{"formula": "ordered Hf₀.₅Zr₀.₅O₂", "sg": "No. 7", "case": "gallium–tungsten complex (Ga_Hf–W_Hf), chemically ordered alloy, most stable configuration at every charge state", "xc": "DD-r²SCAN", "remark": "the supercell may bias an open shell's anisotropy; not checked against measurements", "strain derivative of the formation energy in charge state 0 under tensile biaxial strain in the (001) plane [meV/%]": 83, "strain derivative of the defect formation energy under uniaxial tension along [100], charge state 0 [meV/%]": -2}
{"formula": "reaction 2 Ni(iPr-dad)2(g) + 5 Al(CH3)2Cl(g) → Ni2Al3(s) + 3/2 AlCl3(g) + 1/2 AlCl(g) + 17 C2H2(g) + 8 HCN(g) + 26 H2(g)", "case": "iPr-dad: 1,4-diisopropyl-1,4-diazabutadiene", "xc": "RPBE//rev-vdW-DF2", "remark": "this method missed its lab check, putting depositions too far uphill", "reaction energy without zero-point or thermal corrections [eV]": 55.32, "reaction free energy at 200 °C with each gas at 1 bar [eV]": 17.58, "reaction free energy at 300 °C with each gas at 1 bar [eV]": 11.21, "reaction free energy at 400 °C with each gas at 1 bar [eV]": 4.77}
{"formula": "rock-salt lead selenide", "sg": "No. 225", "case": "molybdenum replacing lead", "xc": "DD-RSH-CAM", "remark": "a further charge may be stable; this method missed its lab check", "maximum stable charge state [e]": 1, "lower end of the stable charge-state range [e]": 0.00}
{"formula": "hexagonal InN (P63mc) in which S substitutes for 1.39% of the N (dopant concentration 4.5×10²⁰ cm⁻³)", "case": "periodic neutral impurities, r2SCAN lattice of the undoped host, spin-orbit coupling neglected", "xc": "TASK on r²SCAN geometries", "remark": "not checked against measurements", "impurity potential seen by electrons 0.90 eV from E_C at a crystal momentum transfer of 0.37 Å⁻¹ (rms matrix element × V_cell) [eV Å³]": 36}
{"formula": "a free-standing (0001) film of 6 cation layers cut from wurtzite (P63mc) ZnO", "case": "2×2 cell, with 4 × (F⁻ added on the positive face and H⁺ added on the negative face) per 36 Å² cell", "xc": "PBEsol on r²SCAN+rVV10 geometries", "remark": "not checked against measurements; the relaxation didn't fully converge; unsure, as the film's gap is nearly or fully closed in r2SCAN+rVV10; without spin, though a triplet is lower in r2SCAN+rVV10; includes the effect of the field from its faces' net charge; the bare film is only metastable", "reaction energy ΔE per +/− charge pair deposited on the surfaces of the adsorbate-free slab, with HF as reactant (negative if downhill) [eV]": -0.860}
{"formula": "(001)-oriented polar orthorhombic ZrO₂ (space group Pca2_1) between short-circuited (110)-oriented molybdenum electrodes", "case": "8 cation planes, bcc Mo electrodes strained to the film, abrupt interfaces, single domain, P relative to cubic fluorite, top interface with 1/2 O removed and 1/2 N added per outermost cation, P pointing toward the top interface", "xc": "r²SCAN+rVV10", "remark": "not checked against measurements", "E_⊥ in the film (normal to the film plane, negative if opposing P) [MV/cm]": -4.1}
{"formula": "SiH2I adsorbed on Ru/Si-terminated CsCl-type RuSi(110) precovered with 2.1 tmm per nm²", "case": "0.97 nm² cell, tmm: trimethylenemethane", "xc": "rev-vdW-DF2", "smallest bond length between Si of the adsorbate and Ru of the surface [Å]": 2.34, "smallest bond length between I of the adsorbate and Ru of the surface [Å]": 2.79, "Si–H bond distance in the adsorbate [Å]": 1.50, "Si–I bond distance in the adsorbate [Å]": 2.68}
{"formula": "Si(100)-(2×1) fully covered by NH₂–Si–Si–H dimers, all oriented the same way within the row", "case": "etch step (*Si)2(*SiH)Si(NH2) + HF(g) + H2O(g) → (*Si)2SiF(NH2) + *SiH2 + H2O(g) (HF breaking the Si-Si dimer bond, with H2O as the proton's relay), simulation cell of 1.18 nm²", "xc": "transition-state theory on HSE06-D3(BJ)//r²SCAN+rVV10 with a ωB97M-V cluster correction", "remark": "r2SCAN+rVV10 missed its lab check on barriers", "base-10 logarithm of the first-order rate constant in s⁻¹ for reaction of the adsorbed reactant at 25 °C": -22.9, "base-10 logarithm of the first-order rate constant in s⁻¹ for reaction of the adsorbed reactant at 250 °C": -7.5, "base-10 logarithm of the first-order rate constant in s⁻¹ for reaction of the adsorbed reactant at 600 °C": 0.8}